| compound | space group | system | functional | remark | result |
|---|---|---|---|---|---|
| ε-Cu3Sb | Pmmn | (100) surface | r²SCAN | - | surface energy 0.43 J/m² |
| hexagonal NiSe | P63/mmc | (10-11) surface | r²SCAN | may be polar | surface energy 0.77 J/m² |
| PdPb | Pnma | - | r²SCAN | - | shear modulus 21 GPa; Young's modulus 59 GPa |
| NiGa | P6/mmm | spin-orbit: if heavy | phonons alone in r2SCAN, at 300 K | - | phonon-limited resistivity at 300 K in r2SCAN, with any correction for spin-orbit coupling 7.04 μΩ cm; mean free path of electrons at 300 K in r2SCAN, with any correction for spin-orbit coupling 16.8 nm |
| CsPr₂LuI₂O₁₂ | R3̄ | - | r2SCAN0 | - | energy of formation -1.94 eV per atom |
| BaSnGe | Pnma | - | HSE06 | - | calculated band gap 0.56 eV |
| copper(II) hexafluorosilicate (CuSiF₆) | P1̄ | - | r2SCAN+U | - | shear modulus 26 GPa; Young's modulus 65 GPa |
| PbTi3O7 | Cm | - | HSE06 | - | calculated band gap 3.50 eV |